Simulation summary

1. bare W(110) slab, reaction Mo(PhEt)2 → C16H19Mo* + H* (by C-H scission; Mo(PhEt)2 = bis(ethylbenzene)molybdenum) at a full inhibitor layer of butanethiol (bound by BuSH → C4H9S* + ½ H2; 6.1 per nm²), 1.48 nm² surface unit cell: r2SCAN+rVV10 (remark: not checked against measurements; a structure isn't fully relaxed; from a constrained structure, not a true saddle; the inhibitors move aside, over an unknown barrier) transition-state energy (relative to the separated reactants) 5.65 eV, activation barrier (from the adsorbed state) 6.22 eV, shift of the transition-state energy by the inhibitor (inhibited less uninhibited surface, each at its best site) 9.55 eV
2. a-HfO2 (6.7 OH/nm²), reaction Hf(NMe2)4 → HfC8H24N4(H)* (in which the surface's O-H bond parts, with what it took from the surface in brackets; Hf(NMe2)4 = tetrakis(dimethylamido)hafnium) at a full inhibitor layer of benzotriazole (bound by benzotriazole + OH* → C6H4N3* + H2O; 4.2 per nm²), 1.19 nm² surface unit cell: r2SCAN+rVV10 (remark: one patch of a glass that a learned potential made; the inhibitors move aside, over an unknown barrier) reacting N-H distance at the transition state 1.68 Å, reacting O-H distance at the transition state 1.05 Å
3. bare Ru(0001) slab, reaction Ru(tmm)(CO)3 → C7H5O3Ru* + H* (by C-H scission; Ru(tmm)(CO)3 = tricarbonyl(trimethylenemethane)ruthenium) at a full inhibitor layer of butylphosphonic acid (bound by BuPO3H2 → PC4H10O3* + ½ H2; 5.7 per nm²), less one molecule per cell,, 1.57 nm² surface unit cell: r2SCAN+rVV10 (remark: not checked against measurements; the reference layer relaxed to a lower form; the top may be a constrained point on the way into the layer) activation barrier (from the adsorbed state) 2.00 eV
4. amorphous SiO2 with 4.1 OH per nm², carrying the product of O-H* + CoCp2 → O-Co(C5H5)* + CpH, reaction Co(C5H5)* + H2 → CoH(C5H5)* + H* (with that H on an atom that held the fragment), 1.45 nm² cell: ωB97M-V//r2SCAN+rVV10 (remark: not checked against measurements; one patch of a glass that a learned potential made; the precursor's own reaction is doubtful; the slab has a lower form) reaction energy (from the separated reactants to the adsorbed products) 0.66 eV
5. TiN (100), bare, reaction [C2H5O]* + Mo(cht)(CO)3 → [C2H5O]Mo(cht)(CO)2* + CO (Mo(cht)(CO)3 = tricarbonyl(cycloheptatriene)molybdenum) at a full inhibitor layer of ethanol (bound by EtOH → C2H5O* + ½ H2; 6.7 per nm²), surface cell area 1.78 nm², p = 10 Pa: transition-state theory on r2SCAN+rVV10 (remark: not checked against measurements; from a constrained structure, not a true saddle; its electronic state is in doubt; the final products' energy is unknown; with estimated vibrations) log10 of the net rate per site in s⁻¹, ignoring competing reactions (150 °C) -52.9, log10 of the net rate per site in s⁻¹, ignoring competing reactions (250 °C) -43.4, log10 of the net rate per site in s⁻¹, ignoring competing reactions (350 °C) -36.9
6. bare Mo(110) slab, reaction MoF6 → MoF5* + F* at a full inhibitor layer of butylphosphonic acid (bound by BuPO3H2 → PC4H10O3* + ½ H2; 5.9 per nm²), surface cell area 1.54 nm², p = 10 Pa: transition-state theory on rev-vdW-DF2//r2SCAN+rVV10 (remark: not checked against measurements; a structure isn't fully relaxed; each molecule is taken to wait as the bound ion; from a constrained structure, not a true saddle; its electronic state is in doubt; the adsorbed precursor is ionized, so this holds only at about one per cell; the final products' energy is unknown; the inhibitors move aside, over an unknown barrier; with estimated vibrations) log10 of the net rate per site in s⁻¹, ignoring competing reactions (250 °C) -50.3, log10 of the net rate per site in s⁻¹, ignoring competing reactions (400 °C) -38.7, log10 of the net rate per site in s⁻¹, ignoring competing reactions (550 °C) -31.4
7. bare Rh(111), tetrakis(dimethylamido)hafnium adsorbed, 0.99 nm² cell, gas at 10 Pa: transition-state theory on optB88-vdW//r2SCAN+rVV10 (remark: not checked against measurements; crowded by its periodic images; its electronic state is in doubt; r2SCAN+rVV10's magnetism here may be an artefact) log10 of the equilibrium fractional coverage by the intact molecule, ignoring reactions (250 °C) 0.0
8. wurtzite-structure (B4) CoO(0001) with 5.7 bridging OH per nm², standing in for the native oxide of cobalt, reaction O-H* + Ru(EtCp)2 → O-Ru(EtCp)* + EtCpH (Ru(EtCp)2 = bis(ethylcyclopentadienyl)ruthenium) at a full inhibitor layer of 3-hexyne (bound by hexyne + H* → C6H11*; 2.8 per nm²), less one molecule per cell,, 1.40 nm² surface unit cell: r2SCAN+rVV10 reacting H-C distance at the transition state 1.37 Å, reacting Ru-O distance at the transition state 2.19 Å, reacting O-H distance at the transition state 1.28 Å, reacting Ru-C distance at the transition state (shortest of 5) 2.51 Å, reacting Ru-C distance at the transition state (longest of 5) 3.72 Å
9. bare Cu(111) slab, reaction Ru(tmm)(CO)3 → Ru(tmm)(CO)2* + CO* (Ru(tmm)(CO)3 = tricarbonyl(trimethylenemethane)ruthenium) at a full inhibitor layer of 1-hexene (bound by BuCHCH2 → C6H11* + ½ H2; 2.7 per nm²), less one molecule per cell,, 1.48 nm² surface unit cell: rev-vdW-DF2//r2SCAN+rVV10 (remark: not checked against measurements; the inhibitors move aside, over an unknown barrier) reaction energy (from the separated reactants to the adsorbed products) -1.08 eV
10. a-Al2O3 (7.2 OH/nm²), reaction C10H23Si* + H2 → C10H24Si + H* at a full inhibitor layer of (dimethylamino)dimethyl(octyl)silane (bound by SiMe2(nOct)(NMe2) + H* → SiC10H23* + C2H7N; 2.7 per nm²), surface cell area 1.11 nm², p = 10 Pa: transition-state theory on optB88-vdW//r2SCAN+rVV10 (remark: r2SCAN+rVV10 missed its lab check on layers' densities and losses; a lower path may exist; crowded by its periodic images; includes a surface proton's move; one patch of a glass that a learned potential made; other bonds change too; the loss may only thin the layer; the slab has a lower form; with estimated vibrations) log10 of the net rate per site in s⁻¹, ignoring competing reactions (150 °C) -25.4, log10 of the net rate per site in s⁻¹, ignoring competing reactions (250 °C) -20.1, log10 of the net rate per site in s⁻¹, ignoring competing reactions (350 °C) -16.5, log10 of the net rate per site in s⁻¹, ignoring competing reactions (450 °C) -13.9
11. unpassivated (010)-oriented NiSi (Pnma axes, with b the smallest lattice constant), reaction MoO2Cl2 → MoOCl2* + O* at a full inhibitor layer of aniline (bound by aniline → C6H6N* + H*; 2.7 per nm²), 1.13 nm² surface unit cell: r2SCAN+rVV10 (remark: the slab has a lower form) reacting Mo-O distance at the transition state 2.45 Å, reacting Mo-Si distance at the transition state 2.83 Å, reacting O-Si distance at the transition state 1.75 Å
12. Si(100)-(2×1), with one NH2 and one H on each dimer, and every NH2 on the same side of the row, reaction Si-H* + Ru(EtCp)2 → Si-Ru(EtCp)* + EtCpH (Ru(EtCp)2 = bis(ethylcyclopentadienyl)ruthenium) at a full inhibitor layer of butanethiol (bound by BuSH + NH2* → C4H9S* + NH3; 3.4 per nm²), 1.18 nm² cell, gas at 10 Pa: transition-state theory on rev-vdW-DF2//r2SCAN+rVV10 (remark: not checked against measurements; with estimated vibrations) Arrhenius activation energy of the reaction from the adsorbed state (250 °C) 2.45 eV, log10 of the rate constant of the reaction from the adsorbed state in s⁻¹ (250 °C) -12.5, log10 of the reverse rate constant in s⁻¹ (250 °C) 11.6, log10 of the reaction probability per collision (250 °C) -25.9